Simulation summary

We ran transition-state theory on r2SCAN+rVV10 on the reaction Si-H + HBr → Si-Br + H2 of one molecule with one Si-H bond in hydrogenated amorphous silicon carbide (SiC:H) with 42% H (modelled as Si40C44H60) (at one 1.49 Å bond picked as typical, with the attacked Si bonded to 2 H and 2 C, and the leaving H to 1 Si) (remark: not checked against measurements; the glass is a bond-switching model; may be several orders of magnitude too high; no tunnelling or back reaction) and found that its log10 of the rate constant in s⁻¹ (once the molecule is beside the bond, 25 °C) is -6.1 and its log10 of the rate per bond in s⁻¹ (in equilibrium with the gas at 1 bar, 25 °C) is -20.8.
We ran rev-vdW-DF2 + harmonic transition-state theory on near-surface N out-diffusion in Ru(10-10) (least tightly bound of 7 adsorbed N per cell (10.1 per nm²), returning to its most stable surface site from its most stable site up to 2.15 Å below, with the others kept on the surface) (remark: not checked against measurements; metastable, as a structure with another adatom moved lies lower; the saddle leads to a state with another adatom moved) and found that its log10 of the rate constant in s⁻¹ (200 °C) is 9.0, its log10 of the rate constant in s⁻¹ (300 °C) is 9.7 and its log10 of the rate constant in s⁻¹ (400 °C) is 10.2.
When the reaction Si-O + H2S → Si-SH + H-O of one molecule with one Si-O bond in amorphous SiOCN with 11% H (modelled as Si40O40N18C10H14) (at one 1.63 Å bond picked for a low transition state, with the attacked Si bonded to 4 O, and the leaving O to 2 Si at an angle of 144° to the bond) is calculated with transition-state theory on r2SCAN+rVV10 (remark: not checked against measurements; the glass is a bond-switching model; may be several orders of magnitude too high; no tunnelling or back reaction), the log10 of the rate constant in s⁻¹ (once the molecule is beside the bond, 25 °C) is -13.6 and the log10 of the rate per bond in s⁻¹ (in equilibrium with the gas at 1 bar, 25 °C) is -13.6.
When oxygen in-diffusion at W(100) (1.2 O nm⁻², initial state: lowest-energy site ≤ 2.15 Å deep, final state: lowest-energy site 2.15–4.3 Å deep) is calculated with r2SCAN+rVV10 + harmonic transition-state theory on rescaled rev-vdW-DF2 geometries and vibrations (remark: the same calculation in rev-vdW-DF2 missed its lab check), the log10 of the rate constant in s⁻¹ (200 °C) is 7.0, the log10 of the rate constant in s⁻¹ (300 °C) is 7.9 and the log10 of the rate constant in s⁻¹ (400 °C) is 8.6.
When inward migration of H at the PtSi(011) surface with Si termination (axes b < a < c, the most weakly bound atom of an adsorbed layer of 10.1 H atoms/nm² (8 per cell), with the others left on the surface, from its most stable site up to 2.37 Å deep to that 2.37 to 4.73 Å deep, no tunneling) is calculated with BEEF-vdW + harmonic transition-state theory on rescaled rev-vdW-DF2 geometries and vibrations (remark: not checked against measurements), the log10 of the rate constant in s⁻¹ (200 °C) is 8.3, the log10 of the rate constant in s⁻¹ (300 °C) is 9.1 and the log10 of the rate constant in s⁻¹ (400 °C) is 9.7.
When diffusion of subsurface O toward the stepped Rh(211) surface (least tightly bound of 4 adsorbed O per cell (5.6 per nm²), returning to its most stable surface site from its most stable site up to 2.15 Å below, with the others kept on the surface) is calculated with BEEF-vdW + harmonic transition-state theory on rescaled rev-vdW-DF2 geometries and vibrations (remark: not checked against measurements), the log10 of the rate constant in s⁻¹ (200 °C) is 9.2, the log10 of the rate constant in s⁻¹ (300 °C) is 9.9 and the log10 of the rate constant in s⁻¹ (400 °C) is 10.4.
When inward migration of F at the Mo3Si(110) surface with Si termination (F coverage 10.3 nm⁻² (7 per cell), least strongly bound atom, lowest-energy adsorption site → lowest-energy subsurface site (depth ≤ 2.15 Å), others stay on the surface) is calculated with BEEF-vdW + harmonic transition-state theory on rescaled rev-vdW-DF2 geometries and vibrations (remark: not checked against measurements; metastable, as a structure with another adatom moved lies lower; the saddle leads to a state with another adatom moved), the log10 of the rate constant in s⁻¹ (200 °C) is -42.3, the log10 of the rate constant in s⁻¹ (300 °C) is -32.7 and the log10 of the rate constant in s⁻¹ (400 °C) is -26.0.
When the reaction Se-Se + CH3OH → Se-OCH3 + H-Se of one molecule with one Se-Se bond in GeSe2 (amorphous) (one bond chosen as typical (2.35 Å), attacked Se coordinated by 1 Se and 1 Ge, leaving Se by 1 Se and 1 Ge, angle to the bond 100°) is calculated with transition-state theory on r2SCAN+rVV10 (remark: not checked against measurements; a learned potential made the glass; may be several orders of magnitude too high; the highest of 2 saddles; no tunnelling or back reaction), the log10 of the rate constant in s⁻¹ (once the molecule is beside the bond, 25 °C) is -27.7 and the log10 of the rate per bond in s⁻¹ (in equilibrium with the gas at 1 bar, 25 °C) is -28.7.